Task: estimate the B3LYP-D4/C-PCM with no outer waters result for aqueous [NiF2(H2O)4] (octahedral, triplet).
Answer: bond distance between Ni and F 1.972 Å and d(Ni–OH2) 2.135 Å